At the r²SCAN+rVV10 level, polar orthorhombic (Pca21) ZrO2 with Er on 6.25% of the cation sites and compensating vacancies on 1.56% of the O sites ((111) film at -2% biaxial strain, one quasi-random Zr30Er2O63 cell, lowest unconstrained path found for polarization reversal in 32 formula units) (remark: not checked against measurements) shows an energy barrier to polarisation reversal, ΔEb of 23.0 meV per formula unit. According to DFT-PBEsol, Ca-Zr co-doped wurtzite AlN with 16.7% Ca and 16.7% Zr on the cation sites ((0001) film at +2% biaxial strain, one quasi-random Al32Ca8Zr8N48 cell, uniform polarization reversal through the layered hexagonal structure) (remark: not checked against measurements) has an energy barrier to polarisation reversal, ΔEb of 159.6 meV per formula unit, an energy offset of the reversed-polarization state from the starting state, without dopant migration of -16.8 meV per formula unit and a Ps = ΔP/2 along the c axis of 97.5 μC/cm². According to DFT (LDA), Mg-Si co-doped wurtzite AlN with 16.7% Mg and 16.7% Si on the cation sites ((0001) film at -2% biaxial strain, one quasi-random Al32Mg8Si8N48 cell, uniform polarization reversal through the layered hexagonal structure) (remark: not checked against measurements) has an energy barrier to polarisation reversal, ΔEb of 554.6 meV per formula unit, an energy offset of the reversed-polarization state from the starting state, without dopant migration of 0.5 meV per formula unit and a Ps = ΔP/2 along the c axis of 145.8 μC/cm². According to HSE06 on r²SCAN+rVV10 geometries, polar orthorhombic (Pca21) ZrO2 with Ce on 6.25% of the cation sites ((001) film at +2% biaxial strain, one quasi-random Zr30Ce2O64 cell, uniform polarization reversal with the polar and spacer layers swapping roles) (remark: not checked against measurements; the band's highest image may be no saddle) has an energy barrier to polarisation reversal, ΔEb of 32.1 meV per formula unit. According to DFT (LDA), polar orthorhombic (Pca21) HfO2 with Ti on 12.5% of the cation sites ((001) film at -2% biaxial strain, one quasi-random Hf28Ti4O64 cell, uniform polarization reversal with oxygen crossing the cation planes, through Pbcm) (remark: not checked against measurements) has an energy barrier to polarisation reversal, ΔEb of 119.4 meV per formula unit, an energy offset of the reversed-polarization state from the starting state, without dopant migration of 0.1 meV per formula unit and a Ps = ΔP/2 along the c axis of 66.2 μC/cm². At the HSE06 on r²SCAN+rVV10 geometries level, HfO₂ (polar orthorhombic Pca2₁) doped with Y on 12.5% of the cation sublattice and charge-balanced by vacancies on 3.12% of O sites ((001) film at 0% biaxial strain, one quasi-random Hf28Y4O62 cell, uniform polarization reversal with the polar and spacer layers swapping roles) (remark: not checked against measurements) shows an energy barrier to polarisation reversal, ΔEb of 47.7 meV per formula unit. At the HSE06 on r²SCAN+rVV10 geometries level, polar orthorhombic (Pca21) ZrO2 with N on 3.12% of the anion sites and F on 3.12% of the anion sites (stress-free, Zr32O60N2F2 cell, uniform polarization reversal through the tetragonal structure) (remark: not checked against measurements) shows an energy barrier to polarisation reversal, ΔEb of 46.1 meV per formula unit. According to DFT-r2SCAN, wurtzite AlN with silicon substituted on 6.25% of cation sites and a compensating cation-vacancy concentration of 2.08% of cation sites ((0001) film at -2% biaxial strain, one quasi-random Al44Si3N48 cell, uniform polarization reversal through the layered hexagonal structure) (remark: not checked against measurements) has an energy barrier to polarisation reversal, ΔEb of 558.8 meV per formula unit, an energy offset of the reversed-polarization state from the starting state, without dopant migration of -0.3 meV per formula unit and a Ps = ΔP/2 along the c axis of 146.0 μC/cm². At the DFT (LDA) level, Ce-doped polar orthorhombic ZrO₂ (Pca2₁) with Ce on 12.5% of cation sites ((001) film at +2% biaxial strain, one quasi-random Zr28Ce4O64 cell, lowest unconstrained path found for polarization reversal in 32 formula units) (remark: not checked against measurements; the path passes a structure below both polar states) shows an energy barrier to polarisation reversal, ΔEb of 18.6 meV per formula unit. According to DFT-r2SCAN, Sr-Hf co-doped wurtzite GaN with 8.33% Sr and 8.33% Hf on the cation sites (stress-free, one quasi-random Ga40Sr4Hf4N48 cell, lowest unconstrained path found for polarization reversal in 48 formula units) (remark: not checked against measurements) has an energy barrier to polarisation reversal, ΔEb of 84.8 meV per formula unit. According to r²SCAN+rVV10, ZrO₂ (polar orthorhombic Pca2₁) doped with Gd on 12.5% of the cation sublattice and charge-balanced by vacancies on 3.12% of O sites ((001) film at +2% biaxial strain, one quasi-random Zr28Gd4O62 cell, uniform polarization reversal with the polar and spacer layers swapping roles) (remark: not checked against measurements; a more distorted form of the stress-free polar phase is lower) has an energy barrier to polarisation reversal, ΔEb of 19.1 meV per formula unit, an energy offset of the reversed-polarization state from the starting state, without dopant migration of 16.8 meV per formula unit and a Ps = ΔP/2 along the c axis of 37.3 μC/cm². According to DFT-PBEsol, (C, O)-codoped wurtzite AlN (2.08% and 2.08% of anion sites, respectively) (stress-free, Al48CN46O cell, lowest unconstrained path found for polarization reversal in 48 formula units) (remark: not checked against measurements) has an energy barrier to polarisation reversal, ΔEb of 78.1 meV per formula unit.